MnW$_{3}$Hf$_{2}$ (space group R$\bar{3}$m) was studied in SCAN, where its formation energy from the elements equals -0.12 eV atom⁻¹.

MoHfC (space group P31m) was studied in DFT (PBEsol), where its formation energy from the elements equals -0.49 eV atom⁻¹.

GaNaH$_{4}$ (space group Cmcm) was studied in r2SCAN+D3(BJ), where its formation energy from the elements equals -0.17 eV atom⁻¹.

Within r2SCAN meta-GGA, LiLaS2 (space group R3m) is found to have a formation energy from the elements of -2.02 eV atom⁻¹.

SnPb$_{5}$Te$_{6}$ (space group P$\bar{3}$m1) was studied in r2SCAN+rVV10 (remark: doubtful: it includes the strain energy of another functional's geometry), where its formation energy from the elements equals -0.47 eV atom⁻¹.

Pd$_{4}$Zr$_{3}$P$_{4}$ (space group I$\bar{4}$2m) was studied in DFT (PBEsol), where its formation energy from the elements equals -0.89 eV atom⁻¹.

Within PET-OMat-S (machine-learned potential), PbHgCu$_{2}$Se$_{4}$ (space group I$\bar{4}$2m) is found to have a formation energy from the elements of -0.21 eV atom⁻¹.

PbAl$_{4}$Co$_{5}$ (space group P4/mmm) was studied in DFT (PBEsol), where its formation energy from the elements equals -0.31 eV atom⁻¹.

CuZn2Ga (space group P63/mmc) was studied in PET-OMat-S (machine-learned potential), where its formation energy from the elements equals -0.02 eV atom⁻¹.

Within RPA@r2SCAN, A15 Cr$_{3}$Ge is found to have a formation energy from the elements of -0.14 eV atom⁻¹.

AlIn$_{5}$P$_{4}$As$_{2}$ (space group P3m1) was studied in PBEsol+SOC (remark: doubtful: it includes the strain energy of another functional's geometry), where its formation energy from the elements equals -0.23 eV atom⁻¹.

WZrTiN$_{3}$ (space group P$\bar{6}$) was studied in r2SCAN meta-GGA, where its formation energy from the elements equals -1.24 eV atom⁻¹.